Simulation summary

Q: What does r²SCAN+rVV10 give for a C atom (in C9H17HfN2; bonded to 3 H and N; one of 4 alike) of reacted HfCp(NMe2)3 (split into C9H17HfN2 (on Ge) and C2H6N (on Si)) on bare Si0.5Ge0.5(100), with buckled dimers (p(2×2)) (coverage 0.82 per nm²) (remark: one random arrangement of the alloy; other products may be lower)?
A: The shortest bond length C-H is 1.09 Å, the longest bond length C-H is 1.10 Å, the bond length C-N is 1.44 Å and the height above the adsorbate-free surface's top heavy atom is 4.7 Å.

Q: What does r²SCAN+rVV10 give for a C atom (in C2H6GaN; bonded to 3 H and N; one of 2 alike) of the adsorbed product of the step O-Ga(NMe2)2* + H → O-Ga(NMe2)* + HNMe2 (earlier: Ga(NMe2)3 monomer binds at O-H and loses NMe2 as HNMe2) on (101) surface of α-cristobalite SiO₂ with a single-silanol density of 4.9 nm⁻² (adsorbed at a surface density of 0.61 × 10¹⁴ per cm²) (remark: the product may have lower forms)?
A: The shortest bond length C-H is 1.09 Å, the longest bond length C-H is 1.10 Å, the bond length C-N is 1.46 Å and the height above the adsorbate-free surface's top heavy atom is 1.7 Å.

Q: What does r²SCAN+rVV10 give for a C atom (in CH3; bonded to 3 H, and to Cu of the surface) of reacted Hf(MeCp)2Me(OMe) (split into C13H17HfO (on O) and CH3 (on Cu)) on clean Cu₂O(111) (adsorbed at a surface density of 0.81 × 10¹⁴ per cm²) (remark: another termination may be more stable; the surface is metastable, as it has a lower form; includes a rearrangement of the slab; other products may be lower)?
A: The shortest bond length C-H is 1.09 Å, the longest bond length C-H is 1.10 Å, the bond length C-Cu (to the surface) is 1.89 Å and the height above the adsorbate-free surface's top heavy atom is 1.3 Å.

Task: estimate the r²SCAN+rVV10 result for a C atom (in C4H13N2Si; bonded to 3 H and N; one of 4 alike) of the adsorbed product of the step SiH(NMe2)3 → SiH(NMe2)2* + NMe2* on bare monoclinic HfO2(-111) (coverage 0.76 per nm²) (remark: the product may have lower forms).
Answer: shortest bond length C-H 1.09 Å, longest bond length C-H 1.10 Å, bond length C-N 1.47 Å and height above the adsorbate-free surface's top heavy atom 1.9 Å

Task: estimate the r²SCAN+rVV10 result for a C atom (bonded to 3 H and N; one of 4 alike) of intact adsorbed Hf(NEtMe)4 on Si(100)-p(2×2) (clean, buckled dimers) (adsorbed at a surface density of 0.42 × 10¹⁴ per cm²).
Answer: shortest bond length C-H 1.09 Å, longest bond length C-H 1.10 Å, bond length C-N 1.46 Å and height above the adsorbate-free surface's top heavy atom 4.7 Å

Q: What does r²SCAN+rVV10 give for a C atom (bonded to 2 H, N and C) of intact adsorbed EtNH2 on clean RuAl(110) (adsorbed at a surface density of 1.00 × 10¹⁴ per cm²)?
A: The shortest bond length C-H is 1.09 Å, the longest bond length C-H is 1.10 Å, the bond length C-N is 1.48 Å, the bond length C-C is 1.51 Å and the height above the adsorbate-free surface's top heavy atom is 3.2 Å.

Task: estimate the r²SCAN+rVV10 result for a C atom (in C2H6N; bonded to 3 H and N; C-N 1.45 Å) of reacted ZrCp(NMe2)3 (split into C9H17N2Zr (on Al and N) and C2H6N (on Al)) on clean AlN(101̄0) (adsorbed at a surface density of 0.59 × 10¹⁴ per cm²) (remark: other products may be lower).
Answer: shortest bond length C-H 1.09 Å, longest bond length C-H 1.10 Å and height above the adsorbate-free surface's top heavy atom 2.6 Å

Task: estimate the r²SCAN+rVV10 result for a C atom (in C2H6N; bonded to 3 H and N; one of 4 alike) of the adsorbed product of the step Hf(NMe2)3* → Hf(NMe2)2* + NMe2* (earlier: Hf(NMe2)4 dissociates at its bond to NMe2) on clean anatase TiO₂(101) surface (adsorbed at a surface density of 0.86 × 10¹⁴ per cm²) (remark: the product may have lower forms).
Answer: shortest bond length C-H 1.09 Å, longest bond length C-H 1.10 Å, bond length C-N 1.46 Å and height above the adsorbate-free surface's top heavy atom 1.8 Å

Task: estimate the r²SCAN+rVV10 result for a C atom (bonded to 3 H and Al; one of 2 alike) of intact adsorbed AlMe2(OiPr) on (0001) face of beta-Si₃N₄ with surface densities of 6.0 nm⁻² F and 6.0 nm⁻² NH (adsorbed at a surface density of 0.67 × 10¹⁴ per cm²) (remark: at best metastable, as a reacted form is lower).
Answer: shortest bond length C-H 1.09 Å, longest bond length C-H 1.10 Å, bond length C-Al 1.95 Å and height above the adsorbate-free surface's top heavy atom 2.6 Å

Q: What does r²SCAN+rVV10 give for a C atom (in C2H5; bonded to 3 H and C) of reacted ZnEt2 (split into C2H5Zn (on Ru) and C2H5 (on Ru)) on Ru(0001), with a quarter layer of O in hcp hollows (2×2) (coverage 0.57 per nm²) (remark: other products may be lower)?
A: The shortest bond length C-H is 1.09 Å, the longest bond length C-H is 1.13 Å, the bond length C-C is 1.51 Å and the height above the adsorbate-free surface's top heavy atom is 1.4 Å.

Q: What does r²SCAN+rVV10 give for a C atom (in C4H13N2Si; bonded to 3 H and N; one of 4 alike) of the adsorbed product of the step O-H* + SiH(NMe2)3 → O-SiH(NMe2)2* + HNMe2 on (111) facet of In₂O₃ in the bixbyite structure, hydroxylated to 3.4 bridging OH per nm² (adsorbed at a surface density of 0.56 × 10¹⁴ per cm²) (remark: the product may have lower forms)?
A: The shortest bond length C-H is 1.09 Å, the longest bond length C-H is 1.10 Å, the bond length C-N is 1.48 Å and the height above the adsorbate-free surface's top heavy atom is 1.5 Å.

Task: estimate the r²SCAN+rVV10 result for a C atom (in C2H5N; bonded to 3 H and N) of the adsorbed product of the step NMe2* → MeN=CH2* + H* (earlier: NMe2 is adsorbed alone) on clean Rh(111) (adsorbed at a surface density of 1.01 × 10¹⁴ per cm²) (remark: the product may have lower forms).
Answer: shortest bond length C-H 1.09 Å, longest bond length C-H 1.10 Å, bond length C-N 1.46 Å and height above the adsorbate-free surface's top heavy atom 2.8 Å